## oxygen ingress at the Si/Ti-terminated (210) face of TiSi, axes b < c < a, 1.0 O atoms/nm², from its most stable site on the surface to that up to 2.15 Å deep
rev-vdW-DF2 results
remark: not checked against measurements
overall energy barrier without zero-point correction: 1.98 eV
ΔZPE‡: 0 eV
pre-exp. factor (300 °C): 4.9e+12 s⁻¹

## 4H-SiC(0001) with H on all other sites, reaction H(g) + SiH3* → SiH2* + H2(g) (abstraction by a radical) at a surface Si atom, a neighbouring Si bears H, 0.98 nm² cell
HSE06-D3(BJ)//r2SCAN+rVV10 results
remark: r2SCAN+rVV10 missed its lab check on barriers; no saddle was found
overall barrier height, largest energy difference between any state and a later, higher one, counting desorption: 0.06 eV